{"compound": "HfV2C2Si", "space_group": "P3m1", "system": "-3.6% biaxial strain in the (0001) plane, other dimensions held", "method": "AM05", "density of states N(E) averaged over approximately EF ± 0.2 eV [states/eV per atom]": 0.680}